crystal & system & functional & remark & result \\
\hline
non-crystalline In–Ga–Zn oxide with [In]:[Ga]:[Zn] = 1:2:1 & O atom (bonded to 2 Ga and 1 Zn; 3.59 Å from the defect) at an O vacancy (charge 0; the missing O was bonded to 1 In, 1 Ga and 1 Zn; nearest metals Ga at 1.7 Å, In at 1.8 Å, Zn at 1.9 Å, Ga at 3.7 Å and In at 4.0 Å) & LAK on r2SCAN geometries & such values missed their lab check; a learned potential made the glass & oxygen-17 quadrupolar coupling C_Q 4.58 MHz \\
non-crystalline In–Ga–Zn oxide with [In]:[Ga]:[Zn] = 1:3:2 & O atom (neighbours Ga at 1.94 Å (which has 4 O), Zn at 1.98 Å (4 O), Ga at 1.99 Å (6 O); 2.19 Å from the defect) at an O vacancy (charge 0; the missing O was bonded to 3 Ga; nearest metals Ga at 1.6 Å, Ga at 2.5 Å, Zn at 2.6 Å, Ga at 2.6 Å and Ga at 3.3 Å) & HSE06 on r2SCAN geometries & such values missed their lab check; a learned potential made the glass & oxygen-17 quadrupolar coupling C_Q -3.91 MHz; asymmetry parameter of the nuclear quadrupole interaction 0.39 \\
amorphous In-Ga-Zn oxide (In:Ga:Zn = 2:1:2) & O atom (bonded to 2 In and 2 Zn at 1.94 to 2.17 Å), defect-free, quenched sample 5 & r2SCAN & such values missed their lab check; a learned potential made the glass & oxygen-17 quadrupolar coupling C_Q -1.90 MHz; asymmetry parameter of the nuclear quadrupole interaction 0.34 \\
In-Ga-O in the amorphous phase (In:Ga at. ratio 1:2) & O atom (bonded to 1 In and 2 Ga; 3.51 Å from the defect) at interstitial H (charge -1; as a hydroxyl; nearest metals Ga at 2.4 Å, Ga at 2.5 Å, Ga at 2.7 Å, Ga at 2.8 Å and In at 3.2 Å) & HSE06 on r2SCAN geometries & such values missed their lab check; a learned potential made the glass; it may ionize in a larger cell; metals trap two of the electrons, and in HSE06 such forms are almost never as stable as charge +1 & oxygen-17 quadrupolar coupling C_Q 6.01 MHz \\
amorphous In$_2$O$_3$ (a-In$_2$O$_3$) & O atom (bonded to 3 In; 3.19 Å from the defect) at an O vacancy with one H 2.8 Å away (charge -1; as H on metal; the missing O was bonded to 4 In; the metals nearest to the vacant site are In at 1.8 Å, In at 2.1 Å, In at 2.1 Å, In at 2.6 Å and In at 3.7 Å) & HSE06 on r2SCAN geometries & such values missed their lab check; a learned potential made the glass; it may ionize in a larger cell; metals trap two of the electrons, and in HSE06 such forms are almost never as stable as charge +1 & oxygen-17 quadrupolar coupling C_Q 5.75 MHz \\
non-crystalline In–Ga–Zn oxide with [In]:[Ga]:[Zn] = 1:3:6 & O atom (bonded to 1 In and 2 Ga; 3.08 Å from the defect) at an O vacancy (charge +2; the missing O was bonded to 2 Ga and 1 Zn; nearest metals Ga at 1.8 Å, Zn at 1.9 Å, Ga at 2.7 Å, In at 3.1 Å and Zn at 3.1 Å) & r2SCAN & such values missed their lab check; a learned potential made the glass & oxygen-17 quadrupolar coupling C_Q 3.52 MHz; asymmetry parameter of the nuclear quadrupole interaction 0.81 \\
amorphous Ga-Zn oxide (Ga:Zn = 1:2) & O atom (bonded to 1 Ga and 3 Zn; 3.08 Å from the defect) at an O vacancy holding two H (charge 0; as two H on metals; the missing O was bonded to 4 Zn; nearest metals Zn at 1.6 Å, Zn at 1.8 Å, Zn at 2.3 Å, Zn at 2.6 Å and Zn at 3.4 Å) & r2SCAN & such values missed their lab check; a learned potential made the glass & oxygen-17 quadrupolar coupling C_Q -2.08 MHz; asymmetry parameter of the nuclear quadrupole interaction 0.79 \\
In-Zn-O in the amorphous phase (In:Zn at. ratio 2:1) & O atom (bonded to 2 In and 2 Zn; 2.60 Å from the defect) at two interstitial H from a split H2 (charge 0; as one H on metal and a hydroxyl; the metals nearest to either H are Zn at 1.7 Å, In at 2.1 Å, In at 2.6 Å, In at 2.8 Å and In at 2.9 Å) & LAK on r2SCAN geometries & such values missed their lab check; a learned potential made the glass & oxygen-17 quadrupolar coupling C_Q 1.07 MHz \\
Ga-Zn-O in the amorphous phase (Ga:Zn at. ratio 1:1) & O atom (bonded to 2 Ga and 1 Zn; 3.25 Å from the defect) at an O vacancy holding one H (charge +1; as H on metal; the missing O was bonded to 1 Ga and 3 Zn; nearest metals Zn at 1.9 Å, Zn at 1.9 Å, Ga at 2.0 Å, Zn at 2.4 Å and Zn at 3.7 Å) & r2SCAN & such values missed their lab check; a learned potential made the glass; the sign means little, as η is near 1 & oxygen-17 quadrupolar coupling C_Q 4.42 MHz; asymmetry parameter of the nuclear quadrupole interaction 0.95 \\
In-Ga-O in the amorphous phase (In:Ga at. ratio 3:1) & O atom (bonded to 3 In and 1 Ga; 2.69 Å from the defect) at an O vacancy (charge 0; the missing O was bonded to 3 In and 1 Ga; nearest metals In at 1.7 Å, In at 2.0 Å, Ga at 2.4 Å, In at 2.7 Å and In at 3.6 Å) & HSE06 on r2SCAN geometries & such values missed their lab check; a learned potential made the glass & oxygen-17 quadrupolar coupling C_Q 4.58 MHz \\
In-Ga-O in the amorphous phase (In:Ga at. ratio 1:5) & O atom (bonded to 3 Ga; 3.18 Å from the defect) at interstitial H (charge -1; as a hydroxyl; nearest metals Ga at 2.4 Å, In at 2.6 Å, Ga at 2.6 Å, Ga at 2.9 Å and In at 3.2 Å) & r2SCAN & such values missed their lab check; a learned potential made the glass; metals trap two of the electrons, and in HSE06 such forms are almost never as stable as charge +1; includes a lasting rearrangement of the glass & oxygen-17 quadrupolar coupling C_Q 6.60 MHz; asymmetry parameter of the nuclear quadrupole interaction 0.09 \\
amorphous In-Ga-Zn oxide (In:Ga:Zn = 2:1:3) & O atom (bonded to 2 In and 1 Ga; 3.54 Å from the defect) at an O vacancy (charge 0; the missing O was bonded to 3 In and 1 Zn; nearest metals In at 1.7 Å, Zn at 1.9 Å, In at 2.5 Å, In at 2.6 Å and In at 3.2 Å) & LAK on r2SCAN geometries & such values missed their lab check; a learned potential made the glass; includes a lasting rearrangement of the glass & oxygen-17 quadrupolar coupling C_Q 4.81 MHz \\
a-InGaZnO$_4$ (low density, 4.75 g/cc) & O atom (of a hydroxyl; neighbours Ga at 2.05 Å (which has 5 O), Zn at 2.15 Å (4 O), In at 2.33 Å (5 O); H at 0.972 Å; 0.97 Å from the defect) at interstitial H (charge +1; as a hydroxyl; nearest metals Ga at 2.4 Å, Zn at 2.6 Å, In at 2.7 Å, Ga at 3.2 Å and Zn at 3.3 Å) & LAK on r2SCAN geometries & such values missed their lab check; a learned potential made the glass; includes a lasting rearrangement of the glass & oxygen-17 quadrupolar coupling C_Q -5.83 MHz; asymmetry parameter of the nuclear quadrupole interaction 0.56 \\
In-Zn-O in the amorphous phase (In:Zn at. ratio 5:1) & O atom (bonded to 4 In at 2.10 to 2.55 Å), quenched structure 3, no defects & HSE06 on r2SCAN geometries & such values missed their lab check; a learned potential made the glass & oxygen-17 quadrupolar coupling C_Q 3.13 MHz \\
Ga-Zn-O in the amorphous phase (Ga:Zn at. ratio 2:1) & O atom (bonded to 3 Ga at 1.82 to 2.19 Å), quenched structure 4, no defects & r2SCAN & such values missed their lab check; a learned potential made the glass & oxygen-17 quadrupolar coupling C_Q 5.60 MHz; asymmetry parameter of the nuclear quadrupole interaction 0.27 \\
non-crystalline In–Ga–Zn oxide with [In]:[Ga]:[Zn] = 3:2:1 & O atom (bonded to 4 In; to 3 In without the defect; 3.97 Å from the defect) at interstitial H (charge -1; as H on metal; nearest metals Ga at 1.5 Å, In at 2.3 Å, Ga at 3.4 Å, Ga at 3.7 Å and Zn at 3.8 Å) & HSE06 on r2SCAN geometries & such values missed their lab check; a learned potential made the glass; usually not the lowest form at this charge; includes a lasting rearrangement of the glass; the sign means little, as η is near 1 & oxygen-17 quadrupolar coupling C_Q -2.58 MHz \\
Ga-Zn-O in the amorphous phase (Ga:Zn at. ratio 5:1) & O atom (neighbours Ga at 1.89 Å (which has 4 O), Ga at 1.93 Å (4 O), Ga at 1.94 Å (4 O); 2.22 Å from the defect) at an O vacancy (charge +2; the missing O was bonded to 3 Ga; nearest metals Ga at 2.2 Å, Ga at 2.3 Å, Ga at 2.4 Å, Ga at 2.9 Å and Ga at 3.3 Å) & r2SCAN & such values missed their lab check; a learned potential made the glass & oxygen-17 quadrupolar coupling C_Q 7.20 MHz; asymmetry parameter of the nuclear quadrupole interaction 0.19 \\
non-crystalline In–Ga–Zn oxide with [In]:[Ga]:[Zn] = 1:4:1 & O atom (bonded to 2 Ga and 1 Zn at 1.82 to 2.06 Å), quenched structure 8, no defects & r2SCAN & such values missed their lab check; a learned potential made the glass & oxygen-17 quadrupolar coupling C_Q 6.03 MHz; asymmetry parameter of the nuclear quadrupole interaction 0.30 \\
non-crystalline In–Ga–Zn oxide with [In]:[Ga]:[Zn] = 10:1:1 & O atom (bonded to 3 In and 1 Ga; to 2 In and 1 Ga without the defect; 3.49 Å from the defect) at an O vacancy (charge +2; the missing O was bonded to 3 In and 1 Ga; nearest metals Ga at 2.0 Å, In at 2.3 Å, In at 2.4 Å, In at 2.9 Å and In at 3.5 Å) & LAK on r2SCAN geometries & such values missed their lab check; a learned potential made the glass; includes a lasting rearrangement of the glass & oxygen-17 quadrupolar coupling C_Q 2.96 MHz \\
In-Zn-O in the amorphous phase (In:Zn at. ratio 1:5) & O atom (bonded to 4 Zn; 3.37 Å from the defect) at an O vacancy (charge 0; the missing O was bonded to 1 In and 3 Zn; nearest metals Zn at 1.7 Å, Zn at 1.9 Å, Zn at 2.0 Å, In at 2.6 Å and Zn at 3.1 Å) & r2SCAN & such values missed their lab check; a learned potential made the glass; it may ionize in a larger cell & oxygen-17 quadrupolar coupling C_Q -2.70 MHz; asymmetry parameter of the nuclear quadrupole interaction 0.88 \\
Ga-Zn-O in the amorphous phase (Ga:Zn at. ratio 1:5) & O atom (bonded to 4 Zn; 3.10 Å from the defect) at interstitial H (charge +1; as a hydroxyl; nearest metals Zn at 2.4 Å, Ga at 2.5 Å, Zn at 2.6 Å, Ga at 2.6 Å and Zn at 2.8 Å) & HSE06 on r2SCAN geometries & such values missed their lab check; a learned potential made the glass & oxygen-17 quadrupolar coupling C_Q -2.12 MHz \\
amorphous In-Zn oxide (In:Zn = 1:2) & O atom (bonded to 2 In and 2 Zn; 3.51 Å from the defect) at an O vacancy (charge 0; the missing O was bonded to 1 In and 3 Zn; nearest metals Zn at 1.6 Å, In at 1.6 Å, Zn at 2.2 Å, Zn at 2.8 Å and In at 3.3 Å) & HSE06 on r2SCAN geometries & such values missed their lab check; a learned potential made the glass; it may ionize in a larger cell & oxygen-17 quadrupolar coupling C_Q -3.05 MHz \\
non-crystalline In–Ga–Zn oxide with [In]:[Ga]:[Zn] = 5:1:6 & O atom (bonded to 2 In and 1 Ga; 3.93 Å from the defect) at an O vacancy with one H 2.7 Å away (charge -1; as H on metal; the missing O was bonded to 1 In, 1 Ga and 1 Zn; the metals nearest to the vacant site are Ga at 1.6 Å, Zn at 1.7 Å, In at 2.3 Å, Zn at 3.2 Å and Zn at 3.7 Å) & HSE06 on r2SCAN geometries & such values missed their lab check; a learned potential made the glass; it may ionize in a larger cell; metals trap two of the electrons, and in HSE06 such forms are almost never as stable as charge +1 & oxygen-17 quadrupolar coupling C_Q 4.95 MHz \\
amorphous In-Ga-Zn oxide (In:Ga:Zn = 2:1:1) & O atom (bonded to 1 Ga and 2 Zn; 3.40 Å from the defect) at interstitial H (charge -1; as a hydroxyl; nearest metals Zn at 2.6 Å, In at 2.7 Å, In at 3.0 Å, In at 3.1 Å and In at 3.1 Å) & HSE06 on r2SCAN geometries & such values missed their lab check; a learned potential made the glass; metals trap two of the electrons, and in HSE06 such forms are almost never as stable as charge +1; includes a lasting rearrangement of the glass & oxygen-17 quadrupolar coupling C_Q 5.49 MHz \\
amorphous In-Ga oxide (In:Ga = 2:1) & O atom (bonded to 3 In at 2.07 to 2.12 Å), defect-free, quenched sample 7 & HSE06 on r2SCAN geometries & such values missed their lab check; a learned potential made the glass; the sign means little, as η is near 1 & oxygen-17 quadrupolar coupling C_Q 4.07 MHz \\
non-crystalline In–Ga–Zn oxide with [In]:[Ga]:[Zn] = 3:1:1 & O atom (bonded to 1 In and 2 Ga; 3.78 Å from the defect) at interstitial H (charge -1; as a hydroxyl; nearest metals Ga at 2.4 Å, In at 2.5 Å, In at 2.6 Å, Ga at 2.9 Å and In at 3.1 Å) & r2SCAN & such values missed their lab check; a learned potential made the glass; it may ionize in a larger cell; metals trap two of the electrons, and in HSE06 such forms are almost never as stable as charge +1; includes a lasting rearrangement of the glass & oxygen-17 quadrupolar coupling C_Q 5.22 MHz; asymmetry parameter of the nuclear quadrupole interaction 0.44 \\
In-Ga-O in the amorphous phase (In:Ga at. ratio 1:1) & O atom (bonded to 2 In and 1 Ga; 3.12 Å from the defect) at an O vacancy (charge +2; the missing O was bonded to 1 In and 2 Ga; nearest metals Ga at 2.1 Å, In at 2.3 Å, Ga at 2.4 Å, Ga at 3.0 Å and In at 3.5 Å) & r2SCAN & such values missed their lab check; a learned potential made the glass & oxygen-17 quadrupolar coupling C_Q 5.76 MHz; asymmetry parameter of the nuclear quadrupole interaction 0.27 \\
non-crystalline In–Ga–Zn oxide with [In]:[Ga]:[Zn] = 5:1:3 & O atom (bonded to 3 In and 1 Zn; 3.68 Å from the defect) at an O vacancy holding one H (charge +1; as H on metal; the missing O was bonded to 4 In; nearest metals In at 2.0 Å, In at 2.0 Å, In at 2.3 Å, In at 3.6 Å and In at 3.6 Å) & HSE06 on r2SCAN geometries & such values missed their lab check; a learned potential made the glass & oxygen-17 quadrupolar coupling C_Q 1.50 MHz \\
amorphous In-Ga-Zn oxide (In:Ga:Zn = 1:1:2) & O atom (bonded to 1 In and 2 Ga at 1.84 to 2.11 Å), defect-free, quenched sample 7 & r2SCAN & such values missed their lab check; a learned potential made the glass & oxygen-17 quadrupolar coupling C_Q 5.92 MHz; asymmetry parameter of the nuclear quadrupole interaction 0.36 \\
In-Zn-O in the amorphous phase (In:Zn at. ratio 1:3) & O atom (of a hydroxyl; neighbours Zn at 1.99 Å (which has 4 O), In at 2.35 Å (6 O), Zn at 2.42 Å (5 O); H at 0.968 Å; 0.97 Å from the defect) at interstitial H (charge -1; as a hydroxyl; nearest metals Zn at 2.4 Å, Zn at 2.7 Å, Zn at 2.7 Å, In at 2.8 Å and In at 2.9 Å) & HSE06 on r2SCAN geometries & such values missed their lab check; a learned potential made the glass; it may ionize in a larger cell; metals trap two of the electrons, and in HSE06 such forms are almost never as stable as charge +1; includes a lasting rearrangement of the glass & oxygen-17 quadrupolar coupling C_Q -7.14 MHz; asymmetry parameter of the nuclear quadrupole interaction 0.44 \\
non-crystalline In–Ga–Zn oxide with [In]:[Ga]:[Zn] = 4:1:1 & O atom (bonded to 3 In and 1 Zn; 3.95 Å from the defect) at an O vacancy with one H 4.1 Å away (charge -1; as H on metal; the missing O was bonded to 3 In and 1 Ga; the metals nearest to the vacant site are In at 1.6 Å, In at 1.7 Å, In at 2.5 Å, In at 3.3 Å and In at 3.4 Å) & LAK on r2SCAN geometries & such values missed their lab check; a learned potential made the glass; it may ionize in a larger cell; metals trap two of the electrons, and in HSE06 such forms are almost never as stable as charge +1 & oxygen-17 quadrupolar coupling C_Q 2.82 MHz \\